{"formula": "LiIrS2", "sg": "#166", "xc": "DFT (LDA)", "ΔHf [eV per atom]": -0.8}
{"formula": "Sc7GaN8", "sg": "#123", "xc": "DFT-r2SCAN", "computed electronic band gap [eV]": 0.4}
{"formula": "MgHg2Zn5Te8", "sg": "#156", "xc": "DFT-r2SCAN", "wavenumber of the lowest-lying optical phonon at the Brillouin zone centre (negative if imaginary) [cm-1]": 15.84, "mean phonon thermal conductivity κph at a temperature of 300 K [W m-1 K-1]": 2.179, "lattice thermal conductivity κ⊥ (normal to c) at 300 K [W m-1 K-1]": 2.675, "c-axis lattice thermal conductivity at 300 K [W m-1 K-1]": 1.185, "isotopically pure lattice thermal conductivity κ_pure at 300 K, averaged over x, y and z [W m-1 K-1]": 2.232}
{"formula": "LuCoBN", "sg": "#129", "case": "fixed YCoBN cell", "xc": "DFT-PBEsol", "density of electronic states g(E) within roughly 0.2 eV on either side of the Fermi level [states/eV per atom]": 0.250}
{"formula": "Ba4SrTe5", "sg": "R-3m", "case": "+1.2% uniaxial strain along [0001]", "xc": "B3PW91", "computed direct band gap [eV]": 3.229}
{"formula": "CdNi", "sg": "#166", "xc": "vdW-DF-C09", "density of electronic states g(E) within roughly 0.2 eV on either side of the Fermi level [states/eV per atom]": 0.890}
{"formula": "CdAl4As4Te", "sg": "R3m", "xc": "PET-OMat-S (machine-learned potential)", "elastic stiffness constant C44 [GPa]": 25.15, "isotropic Poisson ratio (VRH)": 0.277, "vL (polycrystal) [km s⁻¹]": 4.890, "S-wave velocity of the polycrystalline material [km s⁻¹]": 2.717, "elastic-constant Debye temperature TD [K]": 305.7}
{"formula": "CdZn3S4", "sg": "#38", "case": "ε_biax = +1.6% in the (001) plane", "xc": "DFT-r2SCAN", "lattice parameter along the a axis [Å]": 3.946, "b lattice parameter [Å]": 7.928, "lattice parameter c [Å]": 10.83, "ρ_calc [g/cm^3]": 4.281, "average nearest-neighbor distance ⟨dNN⟩ [Å]": 2.368, "shortest Cd nearest-neighbour distance [Å]": 2.492}
{"formula": "SrNb2Ir2", "sg": "#139", "xc": "AM05", "volume [Å³ per atom]": 21}
{"formula": "Ga4Al3P3Sb4", "sg": "#160", "case": "applied [0001]–[1-100] shear of +4.5%", "xc": "DFT-r2SCAN", "elastic strain energy [meV per atom]": 5.659, "stress in shear [GPa]": 1.620}
{"formula": "LuGeNO2", "sg": "Imma", "xc": "r²SCAN+D3(BJ)", "remark": "doubtful: it includes the strain energy of another functional's geometry", "ΔHf [eV per atom]": -2.0}
{"formula": "AuAlS2", "sg": "#122", "xc": "RS-DDH", "computed electronic band gap [eV]": 1.9}